First-principles data

According to r²SCAN+rVV10, a zero-bias junction of w-ZnO(0001) with Ta-terminated TaC(111) on both sides (8 cation planes thick, rock-salt TaC strained to fit the film, single domain, planes counted from the interface that the polarization points away from) (remark: not checked against measurements; an interface reacted) has a local density of states at the Fermi energy in cation plane 7 of 0.054 per eV per cation and a local density of states at the Fermi energy in cation plane 8 of 0.19 per eV per cation.

According to r²SCAN+rVV10, the Mo(110)/wz-Al₀.₆₇Sc₀.₃₃N(0001)/Mo(110) heterostructure under short-circuit conditions (8 cation planes thick, ordered alloy with zigzag chains of the rarer cation, bcc Mo strained to fit the film, abrupt single-domain model, polarized from bottom to top, with one N vacancy in the layer of cation plane 3 from the bottom, one per 83 Å², neutral cell, planes counted from the interface that the polarization points away from) (remark: not checked against measurements) has a local density of states at the Fermi energy in cation plane 7 of 0.012 per eV per cation and a local density of states at the Fermi energy in cation plane 8 of 0.056 per eV per cation.

According to r²SCAN+rVV10, the RuO₂/o-Hf₀.₅Zr₀.₅O₂/RuO₂ stack in short circuit ((001)-oriented Pca2_1 film, O-terminated (100) electrodes) (8 cation planes thick, ordered alloy, rutile RuO2 strained to fit the film, abrupt single-domain model, polarization counted from cubic fluorite, with 1/2 O removed and 1/2 F added for each outermost cation at its top interface, polarized toward the top interface, planes counted from the interface that the polarization points away from) (remark: not checked against measurements; an electrode reconstructed) has a local density of states at the Fermi energy in cation plane 7 of 0.0015 per eV per cation and a local density of states at the Fermi energy in cation plane 8 of 0.030 per eV per cation.

According to r²SCAN+rVV10, the TaN/o-Hf₀.₅Zr₀.₅O₂/TaN stack in short circuit ((001)-oriented Pca2_1 film, Ta-terminated (111) electrodes) (8 cation planes thick, ordered alloy, rock-salt TaN strained to fit the film, abrupt single-domain model, polarization counted from cubic fluorite, with 1 O removed for each outermost cation at its top interface, polarized away from the top interface, planes counted from the interface that the polarization points away from) (remark: not checked against measurements) has a local density of states at the Fermi energy in cation plane 7 of 0.0078 per eV per cation and a local density of states at the Fermi energy in cation plane 8 of 0.18 per eV per cation.

According to r²SCAN+rVV10, wurtzite AlN(0001) sandwiched between short-circuited Ru(0001) electrodes (8 cation planes thick, hcp Ru strained to fit the film, abrupt single-domain model, with 1/3 N removed for each outermost cation at its top interface, polarized away from the top interface, planes counted from the interface that the polarization points away from) (remark: not checked against measurements) has a local density of states at the Fermi energy in cation plane 7 of 0.0047 per eV per cation and a local density of states at the Fermi energy in cation plane 8 of 0.011 per eV per cation.

According to r²SCAN+rVV10, the TiN/o-Hf₀.₅Zr₀.₅O₂/TiN stack in short circuit ((001)-oriented Pca2_1 film, Ti-terminated (111) electrodes) (8 cation planes thick, ordered alloy, rock-salt TiN strained to fit the film, abrupt single-domain model, polarization counted from cubic fluorite, with La in place of all the outermost cations and 1/2 O removed for each outermost cation at its top interface, polarized away from the top interface, planes counted from the interface that the polarization points away from) (remark: not checked against measurements; the film became distorted at an interface) has a local density of states at the Fermi energy in cation plane 7 of 0.042 per eV per cation and a local density of states at the Fermi energy in cation plane 8 of 0.31 per eV per cation.

At the r²SCAN+rVV10 level, a tetragonal P4mm KNbO₃(001) ferroelectric capacitor with Fe(001) electrodes under short-circuit boundary conditions (17-cation-plane film with KO terminations, bcc Fe matched to the film in-plane lattice, sharp interfaces, single domain, planes counted along the polarization direction) (remark: not checked against measurements) shows a local density of states at the Fermi energy in cation plane 7 of 2.1e-05 per eV per cation, a local density of states at the Fermi energy in cation plane 8 of 0.0022 per eV per cation, a local density of states at the Fermi energy in cation plane 9 of 9.7e-05 per eV per cation, a local density of states at the Fermi energy in cation plane 10 of 0.010 per eV per cation, a local density of states at the Fermi energy in cation plane 11 of 0.00047 per eV per cation and a local density of states at the Fermi energy in cation plane 12 of 0.050 per eV per cation.

According to r²SCAN+rVV10, a shorted capacitor of wurtzite Zn0.67Mg0.33O (0001) between N-ended MoN(0001) electrodes (8 cation planes thick, ordered alloy with zigzag chains of the rarer cation, NiAs-type MoN strained to fit the film, abrupt single-domain model, planes counted from the interface that the polarization points away from) (remark: not checked against measurements; an electrode reconstructed) has a local density of states at the Fermi energy in cation plane 7 of 0.021 per eV per cation and a local density of states at the Fermi energy in cation plane 8 of 0.033 per eV per cation.

At the r²SCAN+rVV10 level, a (001)-oriented ferroelectric PbZr₀.₅Ti₀.₅O₃ film (P4mm) sandwiched between short-circuited TiN(001) electrodes (17 cation planes thick, ending in (Zr,Ti)O2, ordered alloy, rock-salt TiN strained to fit the film, abrupt single-domain model, planes counted from the interface that the polarization points away from) (remark: not checked against measurements; the electrode is strained by up to 5.5%) shows a local density of states at the Fermi energy in cation plane 7 of 0.024 per eV per cation, a local density of states at the Fermi energy in cation plane 8 of 0.0024 per eV per cation, a local density of states at the Fermi energy in cation plane 9 of 0.078 per eV per cation, a local density of states at the Fermi energy in cation plane 10 of 0.0059 per eV per cation, a local density of states at the Fermi energy in cation plane 11 of 0.19 per eV per cation and a local density of states at the Fermi energy in cation plane 12 of 0.013 per eV per cation.

At the r²SCAN+rVV10 level, the TiN/o-ZrO₂/TiN stack in short circuit ((001)-oriented Pca2_1 film, Ti-terminated (111) electrodes) (8 cation planes thick, rock-salt TiN strained to fit the film, abrupt single-domain model, polarization counted from cubic fluorite, with 1/2 O removed and 1/2 N added for each outermost cation at its top interface, polarized away from the top interface, planes counted from the interface that the polarization points away from) (remark: not checked against measurements) shows a local density of states at the Fermi energy in cation plane 7 of 0.094 per eV per cation and a local density of states at the Fermi energy in cation plane 8 of 0.33 per eV per cation.